Simulation summary

In$_{6}$Se$_{5}$S (Cm, No. 8) by PBE+D3(BJ) (remark: without LO-TO splitting) -> top optical phonon 267 cm⁻¹
TaVP$_{2}$ (Imm2, No. 44) by PET-OMat-S (machine-learned potential) (remark: without LO-TO splitting) -> top optical phonon 383 cm⁻¹
TiWGe$_{2}$Si$_{2}$ (F222, No. 22) by PBEsol (remark: without LO-TO splitting) -> top optical phonon 390 cm⁻¹
CoNiAl$_{2}$ (P2$_{1}$, No. 4) by EAM (force field) (remark: without LO-TO splitting) -> top optical phonon 416 cm⁻¹
RuCoSi$_{2}$ (P2$_{1}$, No. 4) by PET-OMat-S (machine-learned potential) (remark: without LO-TO splitting) -> top optical phonon 443 cm⁻¹
PdNi$_{4}$ (C2/m, No. 12) by SevenNet-0 (machine-learned potential) (remark: without LO-TO splitting) -> top optical phonon 265 cm⁻¹
GeSSe (P3m1, No. 156) by PBE+D3(BJ) (remark: without LO-TO splitting) -> top optical phonon 355 cm⁻¹
Sc2InAl2N5 (C2/m) by PET-OMAD-S (machine-learned potential) (remark: without LO-TO splitting) -> top optical phonon 672 cm⁻¹
NiCuAl (Cm, No. 8) by EAM (force field) (remark: doubtful: it relaxed to a cell whose proportions differ from the given one's by over 8%; without LO-TO splitting) -> top optical phonon 304 cm⁻¹
PbSnSSe (R3m) by PET-OMat-S (machine-learned potential) (remark: without LO-TO splitting) -> top optical phonon 179 cm⁻¹
TaVN$_{2}$ (P$\bar{6}$m2, No. 187) by PBE (remark: without LO-TO splitting) -> top optical phonon 627 cm⁻¹
AgCuAl3 (P3m1) by PET-MAD-S 1.6 (machine-learned potential) (remark: without LO-TO splitting) -> top optical phonon 332 cm⁻¹
Cd$_{2}$ZnSeTe$_{2}$ (Imm2, No. 44) by PET-OMat-S (machine-learned potential) (remark: without LO-TO splitting) -> top optical phonon 176 cm⁻¹
FeNi$_{2}$ (I4/mmm, No. 139) by EAM (force field) (remark: without LO-TO splitting) -> top optical phonon 262 cm⁻¹
ordered NiGe$_{0.5}$Si$_{0.5}$ (Pmn2$_{1}$, No. 31) by PBEsol (remark: without LO-TO splitting) -> top optical phonon 397 cm⁻¹
TiNbGe$_{4}$ (F222, No. 22) by PBE (remark: without LO-TO splitting) -> top optical phonon 278 cm⁻¹